Simulation summary

compound  symmetry  system  method  result
TiAl₄C₄  #164  -  optB88-vdW  density of states within about 0.4 eV of the Fermi level 0.145 states/eV per atom
W₃NbS₇Se  #8  uniaxially strained by +1% along [100]  GFN1-xTB (tight binding)  density of states within about 0.4 eV of the Fermi level 0.326 states/eV per atom; energy relative to the unstrained cell 0.297 meV/atom; uniaxial stress, positive in tension 0.555 GPa